Calculated properties

Formula & Symmetry & System & Theory & Remark & Excess energy over the bulk crystal (0 K) [eV/atom] & Excess energy per nominal surface area (0 K) [J/m²] \\
\hline
Nb$_{3}$Al & Pm$\bar{3}$n, No. 223 & freestanding NW (wire axis ∥ [100], D = 0.42 nm), AlNb$_{3}$ per period, 4 atoms in total & RPBE on rescaled r²SCAN geometries & not checked against measurements & 2.410 & 2.24 \\